{"compound": "MgSr₂₃Ba₈O₃₂", "space_group": "Pmmm", "method": "PBE0", "computed energy gap [eV]": 4.65}
{"compound": "TiPt₃C₃₂S₁₆F₄₈", "space_group": "P1̄", "method": "r²SCAN+D4", "computed energy gap [eV]": 0.58}
{"compound": "ordered Hg₀.₅Zn₀.₅Te", "space_group": "I4̄2d", "method": "HSE", "computed energy gap [eV]": 1.05}
{"compound": "LiGe3Te4", "space_group": "Amm2", "method": "r²SCAN+rVV10", "computed energy gap [eV]": 0.00}